{"formula": "bare Ru(0001)", "case": "triethylaluminium adsorbed on a full inhibitor layer of aniline (bound by aniline → C6H6N* + ½ H2; 1.9 per nm²), less one molecule per cell,, 1.57 nm² cell", "xc": "r2SCAN+rVV10", "shortest distance from the molecule's Al to the surface's Ru [Å]": 2.50, "height of the precursor's Al above the undisturbed layer's top heavy atom [Å]": -0.2, "net Bader charge of the adsorbed molecule [e]": 0.44}